DFT results

formula & symmetry & case & functional & remark & surface energy [J/m²] \\
\hline
orthorhombic FeCo2Si3 (1 0 0) & No. 65 & - & r2SCAN & - & 1.45 \\
CdSc2S4 & Fd-3m & (100) surface & r²SCAN+rVV10 & - & 0.83 \\
trigonal Ti3In2C2 (0001) & No. 164 & - & r2SCAN & - & 0.64 \\
Sc2ZrWOs4 & P4/mmm & (001) surface & r2SCAN & - & 3.00 \\
beta-HfB2O5 (1 0 -2) & - & - & PBEsol & - & 1.24 \\
trigonal Mn2FeN3 (0001) & No. 164 & - & r2SCAN & - & 1.48 \\
rhombohedral Ag9Ta8O24 (10-14) & No. 148 & - & r2SCAN & perhaps lowered by a distortion & 0.47 \\
tetragonal Al8F25 (2 1 1) & No. 111 & - & r2SCAN & perhaps lowered by a distortion & 1.06 \\